Sr$_7$PbBi$_2$O$_2$ (I4/mmm, No. 139), non-spin-polarized | r²SCAN | crystallographic density D$_x$: 5.87 g/cm^3 | cohesive energy per atom: 3.83 eV per atom
La$_2$Zn$_5$Al (Amm2, No. 38) | GGA-PBEsol | crystallographic density D$_x$: 6.66 g/cm^3 | formation energy with respect to competing phases: 16 meV atom⁻¹ | DOS(E$_F$): 0.51 per eV per atom
HgPb$_4$ (R$\bar{3}$m, No. 166) | r²SCAN | crystallographic density D$_x$: 11.40 g/cm^3 | formation energy with respect to competing phases: 12 meV atom⁻¹ | cohesive energy per atom: 2.33 eV per atom | DOS(E$_F$): 0.50 per eV per atom; vs experiment: Hg0.2Pb0.8 (fcc solid solution, Fm-3m): density 11.8 g/cm³ (X-ray density)
NaReO4 (I41/a) | r2SCAN+rVV10 | crystallographic density D$_x$: 5.68 g/cm^3 | formation energy with respect to competing phases: -192 meV atom⁻¹ | cohesive energy per atom: 5.42 eV per atom; vs experiment: density 5.24 g/cm³
Sc$_2$TiRe$_3$ (R$\bar{3}$m, No. 166) | r²SCAN | crystallographic density D$_x$: 11.05 g/cm^3 | formation energy with respect to competing phases: 5 meV atom⁻¹ | cohesive energy per atom: 6.24 eV per atom | DOS(E$_F$): 1.00 per eV per atom
Sc16Ge15RuO56 (R-3m) | r²SCAN | crystallographic density D$_x$: 5.23 g/cm^3 | formation energy with respect to competing phases: 8 meV atom⁻¹ | cohesive energy per atom: 6.01 eV per atom
SrRh$_3$Ge$_2$ (P6/mmm, No. 191) | r2SCAN+rVV10 | crystallographic density D$_x$: 8.61 g/cm^3 | formation energy with respect to competing phases: -47 meV atom⁻¹ | cohesive energy per atom: 5.35 eV per atom | DOS(E$_F$): 0.32 per eV per atom
Sm$_3$Mg$_7$Ga$_4$ (C2/m, No. 12) | r²SCAN | crystallographic density D$_x$: 4.75 g/cm^3 | formation energy with respect to competing phases: 20 meV atom⁻¹ | DOS(E$_F$): 0.40 per eV per atom
Ni6ErGe4 (P-6m2) | r²SCAN | crystallographic density D$_x$: 9.16 g/cm^3 | formation energy with respect to competing phases: 7 meV atom⁻¹ | DOS(E$_F$): 0.57 per eV per atom
Y$_{36}$Ir$_{12}$O$_{11}$ (P2/m, No. 10), non-spin-polarized | r²SCAN | crystallographic density D$_x$: 7.70 g/cm^3 | cohesive energy per atom: 6.10 eV per atom | DOS(E$_F$): 0.632 per eV per atom
Sm$_2$ZnSb$_4$ (P$\bar{4}$m2, No. 115) | r2SCAN+rVV10 | crystallographic density D$_x$: 7.59 g/cm^3 | formation energy with respect to competing phases: -14 meV atom⁻¹ | DOS(E$_F$): 0.32 per eV per atom
KGe3As3 (Pnma) | r²SCAN | crystallographic density D$_x$: 4.24 g/cm^3 | formation energy with respect to competing phases: 18 meV atom⁻¹ | cohesive energy per atom: 3.27 eV per atom
CaCo$_3$Si$_2$ (Imma, No. 74) | r²SCAN | crystallographic density D$_x$: 5.57 g/cm^3 | formation energy with respect to competing phases: 52 meV atom⁻¹ | cohesive energy per atom: 4.67 eV per atom | DOS(E$_F$): 0.42 per eV per atom
Hf2NiAl8 (P4/mmm) | r²SCAN | crystallographic density D$_x$: 5.88 g/cm^3 | formation energy with respect to competing phases: 26 meV atom⁻¹ | cohesive energy per atom: 4.63 eV per atom | DOS(E$_F$): 0.37 per eV per atom
CeAg2Si2 (I4/mmm) | r²SCAN | crystallographic density D$_x$: 7.10 g/cm^3 | formation energy with respect to competing phases: -16 meV atom⁻¹ | cohesive energy per atom: 4.26 eV per atom | DOS(E$_F$): 0.29 per eV per atom
GdTlNa2Cl6 (P21) | r²SCAN | crystallographic density D$_x$: 3.76 g/cm^3 | formation energy with respect to competing phases: 20 meV atom⁻¹ | cohesive energy per atom: 3.73 eV per atom
CuBe$_4$Cd$_3$Sn$_8$P$_{16}$ (I$\bar{4}$, No. 82) | r²SCAN | crystallographic density D$_x$: 4.44 g/cm^3 | formation energy with respect to competing phases: 45 meV atom⁻¹ | cohesive energy per atom: 3.39 eV per atom | DOS(E$_F$): 0.17 per eV per atom
Tb$_2$Ni$_2$Zn (Immm, No. 71) | GGA-PBEsol | crystallographic density D$_x$: 9.40 g/cm^3 | DOS(E$_F$): 0.62 per eV per atom
Rh$_2$AuSn$_4$ (R$\bar{3}$m, No. 166) | r²SCAN | crystallographic density D$_x$: 9.93 g/cm^3 | formation energy with respect to competing phases: 8 meV atom⁻¹ | cohesive energy per atom: 4.27 eV per atom | DOS(E$_F$): 0.38 per eV per atom
Sr$_3$PtBi$_2$ (Pnma, No. 62) | r2SCAN+rVV10 | crystallographic density D$_x$: 7.39 g/cm^3 | cohesive energy per atom: 3.86 eV per atom | DOS(E$_F$): 0.03 per eV per atom
TlThF$_5$ (P2$_1$/c, No. 14) | r²SCAN | crystallographic density D$_x$: 7.65 g/cm^3 | formation energy with respect to competing phases: -6 meV atom⁻¹ | cohesive energy per atom: 5.52 eV per atom
Ti3Pd2 (P4/mmm) | r²SCAN | crystallographic density D$_x$: 7.49 g/cm^3 | formation energy with respect to competing phases: 57 meV atom⁻¹ | cohesive energy per atom: 4.89 eV per atom | DOS(E$_F$): 0.90 per eV per atom
HoTiGe (P4/nmm, No. 129), non-spin-polarized | r²SCAN | crystallographic density D$_x$: 7.66 g/cm^3 | DOS(E$_F$): 0.79 per eV per atom
SrLa$_2$WO$_7$ (P2$_1$/c, No. 14) | r²SCAN | crystallographic density D$_x$: 7.01 g/cm^3 | formation energy with respect to competing phases: -17 meV atom⁻¹ | cohesive energy per atom: 6.69 eV per atom
Ag$_3$Sn$_2$Si$_3$P$_6$ (I$\bar{4}$3m, No. 217) | r2SCAN+rVV10 | crystallographic density D$_x$: 4.96 g/cm^3 | formation energy with respect to competing phases: -58 meV atom⁻¹ | cohesive energy per atom: 3.90 eV per atom
Mg$_2$CdO$_3$ (P$\bar{3}$m1, No. 164) | r2SCAN+rVV10 | crystallographic density D$_x$: 5.55 g/cm^3 | formation energy with respect to competing phases: 55 meV atom⁻¹ | cohesive energy per atom: 4.65 eV per atom
α-B | r²SCAN | crystallographic density D$_x$: 2.48 g/cm^3 | formation energy with respect to competing phases: 0 meV atom⁻¹ | cohesive energy per atom: 6.19 eV per atom; vs experiment: B (phase not stated): cohesive energy 6.11 eV per atom; B (β, R-3m): density 2.34 g/cm³ (single crystal, 293 K)
Hf$_2$ZrN$_4$ (C2/m, No. 12) | r²SCAN | crystallographic density D$_x$: 8.99 g/cm^3 | formation energy with respect to competing phases: 13 meV atom⁻¹ | cohesive energy per atom: 7.24 eV per atom
CsCu$_2$NbTe$_4$ (Pna2$_1$, No. 33) | r2SCAN+rVV10 | crystallographic density D$_x$: 5.65 g/cm^3 | formation energy with respect to competing phases: -15 meV atom⁻¹ | cohesive energy per atom: 3.82 eV per atom
LaGaTeO$_6$ (P$\bar{3}$1c, No. 163) | r²SCAN | crystallographic density D$_x$: 5.96 g/cm^3 | cohesive energy per atom: 5.14 eV per atom
Cd$_2$SbI (I$\bar{4}$2d, No. 122) | r2SCAN+rVV10 | crystallographic density D$_x$: 5.29 g/cm^3 | formation energy with respect to competing phases: 47 meV atom⁻¹ | cohesive energy per atom: 1.98 eV per atom
Mn$_{24}$Co$_8$Si$_{32}$C (R3, No. 146), non-spin-polarized | r²SCAN | crystallographic density D$_x$: 6.35 g/cm^3 | cohesive energy per atom: 4.42 eV per atom | DOS(E$_F$): 0.747 per eV per atom